| crystal | space group | system | method | remark | ⁶⁹Ga A-tensor eigenvalue of least magnitude [MHz] | middle principal value of A(⁶⁹Ga) by magnitude [MHz] | principal value of A(⁶⁹Ga) with the greatest magnitude [MHz] |
|---|---|---|---|---|---|---|---|
| monoclinic InGaZnO4 | P2/m, #10 | F interstitial (F_i), Ga and Zn ordered in rows, charge +2, spin 3/2, about Cs symmetry, nucleus: Ga with 5 O at 1.89 to 2.10 Å, 1.9 Å from the atom with the most spin | hybrid DFT (HSE06) | the isotropic part lacks core polarization | -33.8 | -34.6 | -37.0 |
| wurtzite GaN | - | complex formed by a native N interstitial and a native N interstitial (N_i–N_i), charge +1, spin 1/2, about C1 symmetry, nucleus: Ga with 4 N at 1.91 to 1.96 Å, 2.45 Å from the atom with the most spin | hybrid DFT (HSE06) | the isotropic part lacks core polarization | 29.9 | 33.4 | 40.4 |
| Si-I | - | complex formed by substitutional Ga and substitutional Ga (GaSi–GaSi), charge -1, spin 1/2, about D3d symmetry, nucleus: Ga with 3 Si at 2.38 Å and 1 Ga at 2.59 Å, part of the defect and with the most spin, mean of 2 alike | hybrid DFT (HSE06) | the isotropic part lacks core polarization | -33.9 | -33.9 | 207 |
| beta-Ga2O3 | - | complex formed by the Ga vacancy and a H interstitial (V_Ga–H_i), charge -1, spin 1/2, on the Ga site with 4 O at a mean 1.84 Å, about Cs symmetry, nucleus: Ga with 4 O at 1.82 to 1.86 Å, 4.27 Å from the atom with the most spin | hybrid DFT (HSE06) | the isotropic part lacks core polarization | -3.29 | -4.44 | -4.46 |
| zincblende GaP | - | gallium–phosphorus divacancy (VGa–VP), charge -3, spin 1/2, about Cs symmetry, nucleus: Ga with 4 P at 2.35 to 2.37 Å, 3.98 Å from the atom with the most spin | hybrid DFT (HSE06) | the isotropic part lacks core polarization | 119 | 121 | 137 |
| monoclinic HfZrO4 | Pc, #7 | Ga atom occupying a Hf lattice site (GaHf), polar orthorhombic phase, Hf and Zr in alternate (001) planes, charge 0, spin 1/2, about C1 symmetry, nucleus: Ga with 6 O at 1.98 to 2.05 Å, part of the defect, 2.03 Å from the atom with the most spin | hybrid DFT (HSE06) | a lower, rearranged state exists; the isotropic part lacks core polarization | -75.3 | -77.0 | -78.6 |
| zinc-blende GaAs | F-43m | vacancy of Ga, charge 0, spin 3/2, about C3v symmetry, nucleus: Ga with 4 As at 2.45 to 2.47 Å, 2.46 Å from the atom with the most spin, mean of 3 alike | hybrid DFT (HSE06) | the isotropic part lacks core polarization | -9.34 | -15.2 | -16.3 |